Calculations on wurtzite AlN with Zn on 8.33% of the cation sites and Ge on 8.33% of the cation sites (stress-free, one quasi-random Al40Zn4Ge4N48 cell) with r2SCAN+rVV10 (remark: this method missed its lab check) yield a high-frequency dielectric constant perpendicular to the c axis of 4.43 and an εzz^∞ (z ∥ c) of 4.65.
With LDA, we obtain for wurtzite-type AlN with gallium substituted on 83.3% of the cation sites (fully relaxed Ga40Al8N48 supercell, one special quasi-random structure) (remark: the same calculation in r2SCAN+rVV10 missed its lab check) a high-frequency dielectric constant perpendicular to the c axis of 5.41 and an εzz^∞ (z ∥ c) of 5.58.
With r2SCAN, we obtain for wurtzite Al0.67Sc0.33N with 2.08% Mg on the cation sublattice and 2.08% O on the anion sublattice (fully relaxed Al31Sc16MgN47O supercell, one special quasi-random structure) (remark: the same calculation in r2SCAN+rVV10 missed its lab check) a high-frequency dielectric constant perpendicular to the c axis of 4.92 and an εzz^∞ (z ∥ c) of 5.15.
Calculations on wurtzite GaN with 25% Zn and 25% Zr on the cation sublattice (fully relaxed Ga24Zn12Zr12N48 supercell, one special quasi-random structure) with r2SCAN+rVV10 (remark: this method missed its lab check) yield a high-frequency dielectric constant perpendicular to the c axis of 6.39 and an εzz^∞ (z ∥ c) of 6.52.
With r2SCAN+rVV10, we obtain for Zn-doped wurtzite Al0.75Sc0.25N with 18.8% cation substitution and compensating N vacancies on 6.25% of N sites (fully relaxed Al27Sc12Zn9N45 supercell, one special quasi-random structure) (remark: this method missed its lab check) a high-frequency dielectric constant perpendicular to the c axis of 5.09 and an εzz^∞ (z ∥ c) of 5.43.
With r2SCAN, we obtain for wurtzite-type AlN with indium substituted on 16.7% of the cation sites (film orientation (0001), -2% biaxial strain, Al40In8N48 simulation cell, one quasi-random structure) (remark: the same calculation in r2SCAN+rVV10 missed its lab check) a high-frequency dielectric constant perpendicular to the c axis of 4.51 and an εzz^∞ (z ∥ c) of 4.78.
With r2SCAN, we obtain for wurtzite GaN with 8.33% Mg and 8.33% Hf on the cation sublattice (film orientation (0001), +2% biaxial strain, Ga40Mg4Hf4N48 simulation cell, one quasi-random structure) (remark: the same calculation in r2SCAN+rVV10 missed its lab check) a high-frequency dielectric constant perpendicular to the c axis of 5.63 and an εzz^∞ (z ∥ c) of 5.72.
Calculations on wurtzite Al0.67Sc0.33N with B on 4.17% of the cation sites (stress-free, one quasi-random Al30Sc16B2N48 cell) with HSE06 (remark: the same calculation in r2SCAN+rVV10 missed its lab check) yield a high-frequency dielectric constant perpendicular to the c axis of 4.79 and an εzz^∞ (z ∥ c) of 5.03.
Calculations on wurtzite GaN with 2.08% Li and 4.17% Ti on the cation sublattice (fully relaxed Ga45Ti2LiN48 supercell, one special quasi-random structure) with HSE06 (remark: the same calculation in r2SCAN+rVV10 missed its lab check) yield a high-frequency dielectric constant perpendicular to the c axis of 5.20 and an εzz^∞ (z ∥ c) of 5.35.
With HSE06, we obtain for wurtzite GaN with Zn on 16.7% of the cation sites and Zr on 16.7% of the cation sites (stress-free, one quasi-random Ga32Zn8Zr8N48 cell) (remark: the same calculation in r2SCAN+rVV10 missed its lab check) a high-frequency dielectric constant perpendicular to the c axis of 5.62 and an εzz^∞ (z ∥ c) of 5.76.
With PBEsol, we obtain for wurtzite Al0.83Sc0.17N with Lu on 16.7% of the cation sites (stress-free, one quasi-random Al32Sc8Lu8N48 cell) (remark: the same calculation in r2SCAN+rVV10 missed its lab check) a high-frequency dielectric constant perpendicular to the c axis of 5.45 and an εzz^∞ (z ∥ c) of 5.71.
With r2SCAN, we obtain for wurtzite-type AlN with scandium substituted on 41.7% of the cation sites (film orientation (0001), -1% biaxial strain, Al28Sc20N48 simulation cell, one quasi-random structure) (remark: the same calculation in r2SCAN+rVV10 missed its lab check) a high-frequency dielectric constant perpendicular to the c axis of 5.10 and an εzz^∞ (z ∥ c) of 5.34.
Calculations on wurtzite-type Ga0.75Sc0.25N with yttrium substituted on 8.33% of the cation sites (fully relaxed Ga32Sc12Y4N48 supercell, one special quasi-random structure) with PBEsol (remark: the same calculation in r2SCAN+rVV10 missed its lab check) yield a high-frequency dielectric constant perpendicular to the c axis of 6.34 and an εzz^∞ (z ∥ c) of 6.51.
Calculations on wurtzite Al0.67Sc0.33N with La on 4.17% of the cation sites (stress-free, one quasi-random Al30Sc16La2N48 cell) with r2SCAN (remark: the same calculation in r2SCAN+rVV10 missed its lab check) yield a high-frequency dielectric constant perpendicular to the c axis of 5.19 and an εzz^∞ (z ∥ c) of 5.36.
Calculations on wurtzite GaN with 8.33% Zn and 8.33% Sn on the cation sublattice (fully relaxed Ga40Zn4Sn4N48 supercell, one special quasi-random structure) with r2SCAN+rVV10 (remark: this method missed its lab check) yield a high-frequency dielectric constant perpendicular to the c axis of 5.73 and an εzz^∞ (z ∥ c) of 5.97.
Calculations on wurtzite ZnO with Sr on 25% of the cation sites (stress-free, one quasi-random Zn36Sr12O48 cell) with r2SCAN+rVV10 (remark: this method missed its lab check) yield a high-frequency dielectric constant perpendicular to the c axis of 4.05 and an εzz^∞ (z ∥ c) of 4.07.
With r2SCAN, we obtain for wurtzite Al0.75Sc0.25N with 4.17% Mg and 4.17% Si on the cation sublattice (fully relaxed Al32Sc12Si2Mg2N48 supercell, one special quasi-random structure) (remark: the same calculation in r2SCAN+rVV10 missed its lab check) a high-frequency dielectric constant perpendicular to the c axis of 4.78 and an εzz^∞ (z ∥ c) of 5.00.
Calculations on wurtzite-type Al0.75Sc0.25N with gallium substituted on 16.7% of the cation sites (film orientation (0001), -3% biaxial strain, Al28Sc12Ga8N48 simulation cell, one quasi-random structure) with LDA (remark: the same calculation in r2SCAN+rVV10 missed its lab check) yield a high-frequency dielectric constant perpendicular to the c axis of 5.31 and an εzz^∞ (z ∥ c) of 5.54.
With LDA, we obtain for wurtzite AlN with 16.7% Mg and 16.7% Hf on the cation sublattice (film orientation (0001), +2% biaxial strain, Al32Mg8Hf8N48 simulation cell, one quasi-random structure) (remark: the same calculation in r2SCAN+rVV10 missed its lab check) a high-frequency dielectric constant perpendicular to the c axis of 5.17 and an εzz^∞ (z ∥ c) of 5.51.
With r2SCAN+rVV10, we obtain for wurtzite-type Al0.75Sc0.25N with gallium substituted on 8.33% of the cation sites (film orientation (0001), +3% biaxial strain, Al32Sc12Ga4N48 simulation cell, one quasi-random structure) (remark: this method missed its lab check) a high-frequency dielectric constant perpendicular to the c axis of 4.96 and an εzz^∞ (z ∥ c) of 5.20.
With LDA, we obtain for wurtzite AlN with 8.33% Ca and 8.33% Hf on the cation sublattice (film orientation (0001), +1% biaxial strain, Al40Ca4Hf4N48 simulation cell, one quasi-random structure) (remark: the same calculation in r2SCAN+rVV10 missed its lab check) a high-frequency dielectric constant perpendicular to the c axis of 4.96 and an εzz^∞ (z ∥ c) of 5.22.
With r2SCAN, we obtain for wurtzite AlN with 8.33% B and 8.33% Lu on the cation sublattice (fully relaxed Al40B4Lu4N48 supercell, one special quasi-random structure) (remark: the same calculation in r2SCAN+rVV10 missed its lab check) a high-frequency dielectric constant perpendicular to the c axis of 4.53 and an εzz^∞ (z ∥ c) of 4.66.
With LDA, we obtain for wurtzite AlN with 8.33% Mg and 8.33% Ti on the cation sublattice (fully relaxed Al40Mg4Ti4N48 supercell, one special quasi-random structure) (remark: the same calculation in r2SCAN+rVV10 missed its lab check) a high-frequency dielectric constant perpendicular to the c axis of 4.91 and an εzz^∞ (z ∥ c) of 5.29.
With PBEsol, we obtain for wurtzite Al0.67Sc0.33N with Ca on 8.33% of the cation sites and Hf on 8.33% of the cation sites (stress-free, one quasi-random Al24Sc16Hf4Ca4N48 cell) (remark: the same calculation in r2SCAN+rVV10 missed its lab check) a high-frequency dielectric constant perpendicular to the c axis of 5.81 and an εzz^∞ (z ∥ c) of 6.22.
With PBEsol, we obtain for wurtzite AlN with Mg on 12.5% of the cation sites and Mo on 4.17% of the cation sites (stress-free, one quasi-random Al40Mg6Mo2N48 cell) (remark: the same calculation in r2SCAN+rVV10 missed its lab check) a high-frequency dielectric constant perpendicular to the c axis of 5.15 and an εzz^∞ (z ∥ c) of 5.69.
Calculations on Y-doped wurtzite AlN with Y on 25% of cation sites, filling adjacent (0001) planes one after another (fully relaxed Al36Y12N48 supercell) with HSE06 (remark: the same calculation in r2SCAN+rVV10 missed its lab check; the cell is held, and may deform if free) yield a high-frequency dielectric constant perpendicular to the c axis of 5.07 and an εzz^∞ (z ∥ c) of 4.73.
Calculations on wurtzite-type GaN with lutetium substituted on 33.3% of the cation sites (film orientation (0001), +1% biaxial strain, Ga32Lu16N48 simulation cell, one quasi-random structure) with PBEsol (remark: the same calculation in r2SCAN+rVV10 missed its lab check) yield a high-frequency dielectric constant perpendicular to the c axis of 6.38 and an εzz^∞ (z ∥ c) of 6.57.
Calculations on wurtzite GaN with 16.7% Zn and 16.7% Hf on the cation sublattice (film orientation (0001), +2% biaxial strain, Ga32Zn8Hf8N48 simulation cell, one quasi-random structure) with PBEsol (remark: the same calculation in r2SCAN+rVV10 missed its lab check) yield a high-frequency dielectric constant perpendicular to the c axis of 6.60 and an εzz^∞ (z ∥ c) of 6.81.
With PBEsol, we obtain for wurtzite Zn0.67Mg0.33O with yttrium substituted on 4.17% of cation sites and a compensating cation-vacancy concentration of 2.08% of cation sites (fully relaxed Zn29Mg16Y2O48 supercell, one special quasi-random structure) (remark: the same calculation in r2SCAN+rVV10 missed its lab check) a high-frequency dielectric constant perpendicular to the c axis of 4.01 and an εzz^∞ (z ∥ c) of 4.11.
Calculations on wurtzite-type Al0.67Sc0.33N with indium substituted on 2.08% of the cation sites (fully relaxed Al31Sc16InN48 supercell, one special quasi-random structure) with HSE06 (remark: the same calculation in r2SCAN+rVV10 missed its lab check) yield a high-frequency dielectric constant perpendicular to the c axis of 4.77 and an εzz^∞ (z ∥ c) of 5.00.
Calculations on wurtzite Al0.67Sc0.33N with Ti on 2.08% of the cation sites and C on 2.08% of the anion sites (stress-free, one quasi-random Al31Sc16TiCN47 cell) with PBEsol (remark: the same calculation in r2SCAN+rVV10 missed its lab check) yield a high-frequency dielectric constant perpendicular to the c axis of 5.57 and an εzz^∞ (z ∥ c) of 5.89.
With r2SCAN, we obtain for wurtzite AlN with Ca on 16.7% of the cation sites and Ge on 16.7% of the cation sites (stress-free, one quasi-random Al32Ca8Ge8N48 cell) (remark: the same calculation in r2SCAN+rVV10 missed its lab check) a high-frequency dielectric constant perpendicular to the c axis of 4.68 and an εzz^∞ (z ∥ c) of 4.80.